Simulation summary

crystal  symmetry  method  remark  ΔH_f [eV/atom]  expt.
TaNb3As2P2  C2  PBEsol  -  -0.89  -
La3B2N4  Immm  r2SCAN+SOC  -  -1.52  -
SrLa₃MgIn₃ intermetallic  R3m, #160  mBEEF  doubtful: it includes the strain energy of another functional's geometry  -0.49  -
CaMoO₄ (calcium molybdate)  I4₁/amd, #141  PBEsol  -  -2.56  CaMoO4 (I41/a): formation enthalpy -1541.4 kJ/mol (single crystal, 298 K)
Hf₅TiRh₄ intermetallic  P4/mmm, #123  r²SCAN  -  -0.72  -
c-indium(III) oxide  -  PBEsol  -  -1.65  formation enthalpy -926 kJ/mol (bixbyite)
ZrU₃S₄Se₄  Pm, #6  PBEsol  -  -1.30  -
ScIn2AlN4  I-4  PBEsol  -  -0.76  -
HfZr₃Rh₄Cu₄Zn₄  I222, #23  PBEsol  -  -0.43  -
strontium nickel ruthenium germanide (Sr₂NiRu₃Ge₄)  C222, #21  MACE-MPA-0 (machine-learned potential)  -  -0.51  -
zirconium ruthenium germanide (Zr₂RuGe₂)  P4/mbm, #127  PET-MAD-S 1.6 (machine-learned potential)  -  -0.82  -
magnesium copper arsenide (MgCuAs)  P3m1, #156  PBEsol  -  -0.31  -